Calculated properties

When InCoPtSc (F-43m, No. 216) is calculated with GAM (remark: without LO-TO splitting), the highest Γ-point phonon frequency is 247 cm^-1.
When ZnLaSi (P63/mmc, No. 194) is calculated with DFT (r2SCAN), the bulk elastic modulus is 81 GPa.